r2SCAN+rVV10 predicts that an Al atom (bonded to 3 C, and to 3 Ru of the surface) of intact adsorbed AlEt3 on bare Ru(0001) (coverage 0.99 per nm²) (remark: partly dissociated, with a bond stretched by over 18%) has a minimum Al–C bond length of 1.98 Å, a longest Al–C bond length of 2.34 Å, a d_min(Al_ads–Ru_surf) of 2.51 Å, a max. Al-Ru bond length (adsorbate-substrate) of 2.55 Å and a height above the topmost non-hydrogen atom of the adsorbate-free surface of 2.0 Å.
r2SCAN+rVV10 gives an Al atom (in C2H6AlO3; bonded to 2 C, and to 2 O of the surface) of the adsorbed product of the step O-AlMe2* + O3 → O-AlMe(CH2-OOOH)* (earlier: AlMe3 monomer binds at O-H and loses Me as CH4) on (101) surface of α-cristobalite SiO2 with a single-silanol density of 4.9 nm⁻² (surface coverage 0.61 nm⁻²) (remark: the product may have lower forms) a minimum Al–C bond length of 1.96 Å, a longest Al–C bond length of 2.00 Å, a d_min(Al_ads–O_surf) of 1.76 Å, a max. Al-O bond length (adsorbate-substrate) of 1.94 Å and a height above the topmost non-hydrogen atom of the adsorbate-free surface of 0.9 Å.
r2SCAN+rVV10 gives an Al atom (bonded to 3 C, and to O of the surface) of intact adsorbed AlMe3 on Mo(110)-(2×1) with 0.5 ML of O in threefold hollow sites (surface coverage 0.89 nm⁻²) (remark: at best metastable, as a reacted form is lower) a minimum Al–C bond length of 1.95 Å, a longest Al–C bond length of 2.17 Å, an aluminum–oxygen bond distance to the surface of 1.85 Å and a height above the topmost non-hydrogen atom of the adsorbate-free surface of 1.7 Å.
r2SCAN+rVV10 predicts that an Al atom (bonded to 3 C, and to N of the surface) of intact adsorbed AlMe3 on Si3N4(0001) (β phase, NH2: 6.0 nm⁻², NH: 6.0 nm⁻²) (surface coverage 0.67 nm⁻²) has a minimum Al–C bond length of 1.98 Å, a longest Al–C bond length of 1.99 Å, an aluminum–nitrogen bond distance to the surface of 2.03 Å and a height above the topmost non-hydrogen atom of the adsorbate-free surface of 2.0 Å.
r2SCAN+rVV10 gives an Al atom (bonded to 3 C, and to O of the surface) of intact adsorbed AlEt3 on hydroxylated α-Al2O3(0001) surface with 15.3 bridging OH groups per nm² (surface coverage 0.73 nm⁻²) a minimum Al–C bond length of 2.00 Å, a longest Al–C bond length of 2.01 Å, an aluminum–oxygen bond distance to the surface of 1.94 Å and a height above the topmost non-hydrogen atom of the adsorbate-free surface of 2.1 Å.